DFT results

Compound; Symmetry; Theory; Bulk elastic modulus [GPa]
TiW2Al2; P4/mbm; DFT (r2SCAN); 193